Computed values

We ran r2SCAN on SrPbAc2O6 (R3) and found that its E(VB) − E(VB−1) is 0.06 eV.

When C8H14CdCl2N6O2 (P-1) is calculated with r2SCAN+rVV10, the E(VB) − E(VB−1) is 0.03 eV.

We ran r2SCAN on hexagonal SmCsO2 (P63/mmc, No. 194) and found that its E(VB) − E(VB−1) is 0.01 eV.

We ran r2SCAN+rVV10 on K$_3$AsS$_4$ (Pnma) and found that its E(VB) − E(VB−1) is 0.02 eV.

We ran r2SCAN+rVV10 on Rb3ZnCl5 (I4/mcm) and found that its E(VB) − E(VB−1) is 0.00 eV.

We ran r2SCAN+rVV10 on C8H10BLiO10 (P-1) and found that its E(VB) − E(VB−1) is 0.00 eV.

We ran r2SCAN on ordered Mg$_2$Sn$_{0.75}$Si$_{0.25}$ (Pm-3m) and found that its E(VB) − E(VB−1) is 0.00 eV.

We ran r2SCAN on Li$_4$Al$_3$Ge$_3$O$_{12}$Br sodalite and found that its E(VB) − E(VB−1) is 0.00 eV.

When CsCaTmCl6 (P312) is calculated with r2SCAN+rVV10, the E(VB) − E(VB−1) is 0.00 eV.

When RbTlIn$_2$Br$_4$ (rubidium thallium indium bromide) (P2/m) is calculated with r2SCAN+rVV10, the E(VB) − E(VB−1) is 0.56 eV.

When ordered Cs$_{1.5}$K$_{0.5}$ThS$_3$ (C2/m) is calculated with r2SCAN+rVV10, the E(VB) − E(VB−1) is 0.05 eV.

When LiAg$_2$NbSe$_4$ (lithium silver niobium selenide) (P-42m) is calculated with r2SCAN+rVV10, the E(VB) − E(VB−1) is 0.54 eV.

When Na5AgS3 (C2/c) is calculated with r2SCAN, the E(VB) − E(VB−1) is 0.00 eV.

When Na$_3$IO$_4$ (Pmn2$_1$) is calculated with r2SCAN, the E(VB) − E(VB−1) is 0.00 eV.

We ran r2SCAN+rVV10 on AgIn3Se5 (P1) and found that its E(VB) − E(VB−1) is 0.02 eV.

We ran r2SCAN on Tl$_2$MgSnO$_6$ (thallium magnesium tin oxide) (R3) and found that its E(VB) − E(VB−1) is 0.00 eV.

When Sc$_4$C$_3$ (scandium carbide) (I-43d) is calculated with r2SCAN, the E(VB) − E(VB−1) is 0.00 eV.

When In$_2$Se$_3$ (indium selenide) (R-3) is calculated with r2SCAN+rVV10, the E(VB) − E(VB−1) is 0.13 eV.

When H$_2$SO$_5$ (Pbca) is calculated with r2SCAN+rVV10, the E(VB) − E(VB−1) is 0.00 eV.

When C$_7$H$_{10}$N$_6$O$_8$ (C2/c) is calculated with r2SCAN+rVV10, the E(VB) − E(VB−1) is 0.00 eV.

When CsAu$_2$As (cesium gold arsenide) (Cmcm) is calculated with r2SCAN+rVV10, the E(VB) − E(VB−1) is 0.00 eV.

When SrLuCuSeS$_2$ (Cmcm) is calculated with r2SCAN, the E(VB) − E(VB−1) is 0.01 eV.

When Ba3W2O9 (R-3c) is calculated with r2SCAN, the E(VB) − E(VB−1) is 0.07 eV.

When Ca$_3$Pm$_2$UN$_6$ (calcium promethium uranium nitride) (C2/m) is calculated with r2SCAN, the E(VB) − E(VB−1) is 0.09 eV.